Compound & Case & Theory & Remark & Forward intrinsic coercive field (maximum-slope estimate from the switching path) [MV/cm] & E$_{c}$ (intrinsic, max. path slope, backward) [MV/cm] \\
\hline
Sr-Ti co-doped wurtzite AlN with 4.17% Sr and 4.17% Ti on the cation sites & zero stress, single Al$_{44}$Sr$_{2}$Ti$_{2}$N$_{48}$ SQS, homogeneous polarization switching via the nonpolar h-BN-like phase & LDA & the same calculation in r2SCAN+rVV10 missed its lab check; real films switch at far lower fields & 26.0 & 26.4 \\
polar orthorhombic (Pca21) HfO2 with Y on 12.5% of the cation sites and compensating vacancies on 3.12% of the O sites, with the dopants clustered on neighbouring sites & stress-free, Hf28Y4O62 cell, uniform polarization reversal through the tetragonal structure & r²SCAN & the same calculation in r2SCAN+rVV10 missed its lab check; real films switch at far lower fields & 15.6 & 6.7 \\
Er-doped polar orthorhombic HfO$_{2}$ (Pca2₁) with Er on 6.25% of cation sites and charge-compensating vacancies on 1.56% of O sites & -2% biaxially strained (001) film, disorder represented by a single Hf$_{30}$Er$_{2}$O$_{63}$ SQS, concerted polarization flip via Pbcm as the oxygens pass between cations from one side of their plane to the other & r²SCAN+rVV10 & this method missed its lab check; real films switch at far lower fields & 21.0 & 21.4 \\
Ho-doped polar orthorhombic Hf$_{0.5}$Zr$_{0.5}$O$_{2}$ (Pca2₁) with Ho on 12.5% of cation sites and charge-compensating vacancies on 3.12% of O sites & σ = 0, Hf$_{14}$Zr$_{14}$Ho$_{4}$O$_{62}$ SQS (one configuration), homogeneous P reversal through Pbcm, O anions traversing the metal planes & GGA-PBEsol & the same calculation in r2SCAN+rVV10 missed its lab check; real films switch at far lower fields & 21.9 & 28.8 \\
Cd-substituted wurtzite ZnS (50% cation-site substitution) & zero stress, single Zn$_{24}$Cd$_{24}$S$_{48}$ SQS, homogeneous polarization switching via the nonpolar h-BN-like phase & GGA-PBEsol & the same calculation in r2SCAN+rVV10 missed its lab check; real films switch at far lower fields & 34.6 & 34.6 \\
Dy-substituted wurtzite AlN (25% cation-site substitution) & zero stress, single Al$_{36}$Dy$_{12}$N$_{48}$ SQS, homogeneous polarization switching via the nonpolar h-BN-like phase & LDA & the same calculation in r2SCAN+rVV10 missed its lab check; real films switch at far lower fields & 24.2 & 22.3 \\
Ca,W-codoped polar orthorhombic ZrO$_{2}$ (Pca2₁) with 3.12% Ca and 3.12% W on the cation sites & zero stress, single Zr$_{30}$CaWO$_{64}$ SQS cell, homogeneous polarization switching with polar and spacer layers interchanged & r²SCAN+rVV10 & this method missed its lab check; real films switch at far lower fields & 8.8 & 8.0 \\
In-substituted wurtzite GaN (8.33% cation-site substitution) & Ga$_{44}$In$_{4}$N$_{48}$ SQS (one configuration), (0001) film strained biaxially by -2%, homogeneous +P to -P or reverse switching through the layered hexagonal structure & r²SCAN & the same calculation in r2SCAN+rVV10 missed its lab check; real films switch at far lower fields & 55.4 & 51.9 \\
Be-doped polar orthorhombic HfO$_{2}$ (Pca2₁) with Be on 3.12% of cation sites and charge-compensating vacancies on 1.56% of O sites & +2% biaxially strained (001) film, disorder represented by a single Hf$_{31}$BeO$_{63}$ SQS, concerted polarization flip via Pbcm as the oxygens pass between cations from one side of their plane to the other & r²SCAN & the same calculation in r2SCAN+rVV10 missed its lab check; real films switch at far lower fields & 26.3 & 16.7 \\
Ca-Ti co-doped wurtzite AlN with 8.33% Ca and 8.33% Ti on the cation sites & Al$_{40}$Ca$_{4}$Ti$_{4}$N$_{48}$ SQS (one configuration), (0001) film strained biaxially by -3%, homogeneous +P to -P or reverse switching through the layered hexagonal structure & r²SCAN & the same calculation in r2SCAN+rVV10 missed its lab check; real films switch at far lower fields & 48.2 & 45.4 \\
Zn-substituted wurtzite BeO (8.33% cation-site substitution) & zero stress, single Be$_{44}$Zn$_{4}$O$_{48}$ SQS, homogeneous polarization switching via the nonpolar h-BN-like phase & LDA & the same calculation in r2SCAN+rVV10 missed its lab check; real films switch at far lower fields & 46.2 & 46.3 \\
polar orthorhombic (Pca21) Hf$_{0.5}$Zr$_{0.5}$O$_{2}$ with Y on 3.12% of the cation sites and H on 1.56% of the anion sites & σ = 0, Zr$_{16}$Hf$_{15}$YO$_{63}$H SQS (one configuration), homogeneous P reversal through Pbcm, O anions traversing the metal planes & LDA & the same calculation in r2SCAN+rVV10 missed its lab check; real films switch at far lower fields & 18.0 & 17.1 \\
polar orthorhombic (Pca21) Hf$_{0.5}$Zr$_{0.5}$O$_{2}$ with La on 6.25% of the cation sites and Cl on 3.12% of the anion sites & stress-free, one Hf$_{15}$Zr$_{15}$La$_{2}$O$_{62}$Cl$_{2}$ SQS, homogeneous ferroelectric reversal along the tetragonal-mediated path & r²SCAN+rVV10 & this method missed its lab check; the tetragonal structure is distorted; real films switch at far lower fields & 16.3 & 12.6 \\
Y-doped polar orthorhombic HfO$_{2}$ (Pca2₁) with Y on 6.25% of cation sites and charge-compensating vacancies on 1.56% of O sites & -1% biaxially strained (001) film, disorder represented by a single Hf$_{30}$Y$_{2}$O$_{63}$ SQS, concerted polarization flip via Pbcm as the oxygens pass between cations from one side of their plane to the other & GGA-PBEsol & the same calculation in r2SCAN+rVV10 missed its lab check; real films switch at far lower fields & 19.8 & 19.6 \\
polar orthorhombic (Pca21) Hf0.5Zr0.5O2 with Ge on 6.25% of the cation sites and Ce on 6.25% of the cation sites & stress-free, one quasi-random Hf14Zr14Ge2Ce2O64 cell, uniform polarization reversal through the tetragonal structure & GGA-PBEsol & the same calculation in r2SCAN+rVV10 missed its lab check; probably an upper bound; real films switch at far lower fields & 7.2 & 10.4 \\
Mg-Zr co-doped wurtzite AlN with 8.33% Mg and 8.33% Zr on the cation sites & Al$_{40}$Mg$_{4}$Zr$_{4}$N$_{48}$ SQS (one configuration), (0001) film strained biaxially by +2%, homogeneous +P to -P or reverse switching through the layered hexagonal structure & r²SCAN & the same calculation in r2SCAN+rVV10 missed its lab check; real films switch at far lower fields & 21.3 & 20.9 \\